Simulation summary

* Sb1 Zr1, (001) film, about 8 Å thick, with Pb for the outermost Sb: GGA-PBEsol density of electronic states g(E) within roughly 0.2 eV on either side of the Fermi level 0.843 states/eV per atom
* Hf1 Nb1 Se2 Te2 (space group P2/m): r²SCAN+rVV10 density of electronic states g(E) within roughly 0.2 eV on either side of the Fermi level 0.516 states/eV per atom
* TaW (space group Cmmm), (100) surface, 9.7 Å film: GGA-PBEsol density of electronic states g(E) within roughly 0.2 eV on either side of the Fermi level 1.212 states/eV per atom
* C1 Hf2 N2 Ti1 (space group I4/mmm), (001)-oriented surface, 13.7 Å film: r²SCAN+SOC density of electronic states g(E) within roughly 0.2 eV on either side of the Fermi level 0.282 states/eV per atom
* rock-salt TiN (space group Fm-3m), (110) surface, 10.3 Å film: LDA density of electronic states g(E) within roughly 0.2 eV on either side of the Fermi level 0.444 states/eV per atom
* 3R-NbSe2, sheet, 2 layers: GGA-PBEsol density of electronic states g(E) within roughly 0.2 eV on either side of the Fermi level 0.869 states/eV per atom
* FeNiB2 (space group Pmn21), (100) surface, 7.7 Å film: RPBE (remark: doubtful) density of electronic states g(E) within roughly 0.2 eV on either side of the Fermi level 0.464 states/eV per atom
* Ni1 P4 Pb3 (space group I-42m), (100)-oriented surface, 14.8 Å film: GGA-PBE density of electronic states g(E) within roughly 0.2 eV on either side of the Fermi level 0.347 states/eV per atom
* Li1 Zr1 (space group P4/nmm), (100)-oriented surface, 4.5 Å film: r²SCAN density of electronic states g(E) within roughly 0.2 eV on either side of the Fermi level 0.974 states/eV per atom
* tetragonal LaC2 (space group I4/mmm): optB88-vdW density of electronic states g(E) within roughly 0.2 eV on either side of the Fermi level 0.332 states/eV per atom, Fermi-surface average of vF 7.443 10⁵ m/s
* MnFe2 (space group P-3m1), (0001) surface, 4.8 Å film: GGA-PBEsol density of electronic states g(E) within roughly 0.2 eV on either side of the Fermi level 1.044 states/eV per atom, spin polarization P close to the Fermi level -12.75 %, largest single-site spin moment (m_max) 2.679 Bohr magnetons
* Cu3 Ni2 (space group C2/m), (001)-oriented surface, 4.0 Å film: GGA-PBE (remark: doubtful) density of electronic states g(E) within roughly 0.2 eV on either side of the Fermi level 1.491 states/eV per atom, spin polarization P close to the Fermi level -66.61 %
* Al2 Ni1, (001) film, about 12 Å thick ({001} on the underlying tetragonal axes): GGA-PBE density of electronic states g(E) within roughly 0.2 eV on either side of the Fermi level 0.490 states/eV per atom
* V (space group Im-3m): GGA-PBEsol density of electronic states g(E) within roughly 0.2 eV on either side of the Fermi level 1.776 states/eV per atom, Fermi-surface average of vF 3.939 10⁵ m/s
* MgAu2Al (space group P63/mmc), (10-10) surface, 11.5 Å film: PBE+D3 density of electronic states g(E) within roughly 0.2 eV on either side of the Fermi level 0.347 states/eV per atom
* Au1 Cd1 Sn2 (space group P-3m1), (10-10)-oriented surface, 15.6 Å film: GGA-PBE density of electronic states g(E) within roughly 0.2 eV on either side of the Fermi level 0.378 states/eV per atom
* YCuAs2 (space group P4/nmm), (100) surface, 5.8 Å film: r²SCAN density of electronic states g(E) within roughly 0.2 eV on either side of the Fermi level 0.477 states/eV per atom
* Co1 Cu2 O3 (space group Pmmn), (100)-oriented surface, 5.7 Å film: GGA-PBE (remark: not the ground state) density of electronic states g(E) within roughly 0.2 eV on either side of the Fermi level 0.665 states/eV per atom, spin polarization P close to the Fermi level -1.57 %, largest single-site spin moment (m_max) 1.903 Bohr magnetons
* Al2 Co1 Ni1 (space group P4/mmm): GGA-PBEsol density of electronic states g(E) within roughly 0.2 eV on either side of the Fermi level 0.515 states/eV per atom, Fermi-surface average of vF 4.412 10⁵ m/s, spin polarization P close to the Fermi level 15.23 %, largest single-site spin moment (m_max) 0.460 Bohr magnetons
* Cu, (0001) film, about 14 Å thick, with Ag for the outermost Cu: optB88-vdW density of electronic states g(E) within roughly 0.2 eV on either side of the Fermi level 0.283 states/eV per atom
* Si1 Ti1 (space group Cmmm), (010)-oriented surface, 10.5 Å film: GGA-PBE density of electronic states g(E) within roughly 0.2 eV on either side of the Fermi level 0.701 states/eV per atom
* Ag2 Ni5 (space group C2/m): GGA-PBE density of electronic states g(E) within roughly 0.2 eV on either side of the Fermi level 1.416 states/eV per atom, spin polarization P close to the Fermi level -73.53 %, largest single-site spin moment (m_max) 0.570 Bohr magnetons
* Cr1 Hf1 N3 Ta1 (space group Imm2), (010)-oriented surface, 8.7 Å film: GGA-PBEsol density of electronic states g(E) within roughly 0.2 eV on either side of the Fermi level 0.294 states/eV per atom, spin polarization P close to the Fermi level -33.00 %, largest single-site spin moment (m_max) 2.285 Bohr magnetons
* monoclinic CoGe (space group C2/m), (100) surface, 17.1 Å film: MS2 density of electronic states g(E) within roughly 0.2 eV on either side of the Fermi level 0.543 states/eV per atom